Crystal & Symmetry & Case & Theory & E$_{surf}$ [J/m²] \\
\hline
Pd$_{4}$Au intermetallic & #71 & (001) slab, d$_{slab}$ = 13.9 Å & SevenNet-0 (machine-learned potential) & 1.54 \\